DFT results

a bilayer of MoSiGeN4 (N-Si-N-Mo-N-Ge-N from the bottom) on MoSiGeN4 (N-Ge-N-Mo-N-Si-N from the bottom) with its upper layer shifted 5/6 of the cell's long diagonal from AbBcBbA AcCbCcA stacking, sites lettered from the bottom, anions in capitals, AbBcBbA BaAcAaB is at 1/3 | r²SCAN+rVV10 (remark: not checked against measurements) | ΔE vs. AbBcBbA BaAcAaB stacking 70.53 meV per unit cell | interlayer distance between facing atomic planes 3.299 Å
bilayer of WSiGeN4 (N-Si-N-W-N-Ge-N from the bottom) on MoSi2N4 in AbBcBbA CbBaBbC stacking, site letters run upward, cations lowercase and anions uppercase, layers constrained to equal in-plane lattice constants | HSE06-D3(BJ) on r²SCAN+rVV10 geometries (remark: not checked against measurements; sensitive to the layer spacing, which this method didn't relax) | ΔE vs. AbBcBbA BaAcAaB stacking 66.09 meV per unit cell